DFT results

formula & system & method & remark & Bader net atomic charge of the reacting Ru at the saddle point [e] & Bader net atomic charge of the reacting C at the saddle point [e] & Bader net atomic charge of the reacting H at the saddle point [e] \\
\hline
clean Ru(0001) surface & reaction RuCp2 → C10H9Ru* + H* (by C-H scission; RuCp2 = bis(cyclopentadienyl)ruthenium) at a full inhibitor layer of ethanol (bound by EtOH → C2H5O* + ½ H2; 5.7 per nm²), less one molecule per cell,, in-plane cell area 1.57 nm² & r2SCAN+rVV10 & the inhibitors move aside, over an unknown barrier & 0.08 & -0.28 & -0.01 \\